First-principles data

| Compound | Space group | Case | Functional | Remark | Result |
|---|---|---|---|---|---|
| freestanding HfO₂ membrane with (001) faces and 6 cation layers, derived from the polar oIII polymorph (Pca2_1) | - | polar axis c, 1×2 cell, with 1 × (O²⁻ added on the positive face and O²⁻ taken off on the negative face) per 52 Å² cell | PBEsol on r2SCAN+rVV10 geometries | not checked against measurements | surface energy per unit area (mean of both faces) 1.93 J m-2; relative energy with the bulk monoclinic (P21/c) phase set to zero 585.7 meV per cation; polymorph energy of the bulk from which the slab was cut, measured from the monoclinic (P21/c) bulk 60.0 meV per cation; E_vac at the face with positive polarisation charge referenced to E_vac at the face with negative polarisation charge -0.48 eV |
| M-phase (P21/c) ZrO₂ (010) film with 6 layers of metal ions and vacuum on both sides | - | with 1 H2O taken up on each face per 27 Å² cell | HSE06 on r2SCAN+rVV10 geometries | the same calculation in r2SCAN+rVV10 missed its lab check | surface energy per unit area (mean of both faces, relative to the crystal and free H2O at 0 K) 0.62 J m-2; ΔE_ads per H₂O vs. the bare slab (exothermic if negative) -1.135 eV |
| isolated slab with 10 metal-atom layers built from bulk P42/nmc Hf₀.₅Zr₀.₅O₂ in the (101) orientation | - | indexed on a 3.6 × 3.6 × 5.2 Å cell, Hf and Zr in alternate planes, bare | one-shot HSE06 on r2SCAN+rVV10 orbitals and geometries | not checked against measurements | surface energy per unit area (mean of both faces) 1.17 J m-2; relative energy with the bulk monoclinic (P21/c) phase set to zero 291.0 meV per cation; polymorph energy of the bulk from which the slab was cut, measured from the monoclinic (P21/c) bulk 125.9 meV per cation |
| freestanding (001)-oriented film of θ-phase Al₂O₃ (C2/m, 5 cation layers thick) | - | indexed on a 11.8 × 2.9 × 5.6 Å cell, bare | one-shot HSE06 on r2SCAN+rVV10 orbitals and geometries | not checked against measurements | surface energy per unit area (mean of both faces) 1.98 J m-2; energy relative to the bulk α (corundum, R-3c) phase 466.4 meV per cation; energy of the crystal that it was cut from relative to the bulk α (corundum, R-3c) phase 45.1 meV per cation |
| NbSi₂(112̄0) | P6₄22, no. 181 | outer planes as cut: Si2/Nb2Si2/NbSi2/Si2 at depths of 0.0/0.1/1.3/2.4 Å | r2SCAN+rVV10//rev-vdW-DF2 | not checked against measurements | surface energy per unit area 2.33 J m-2 |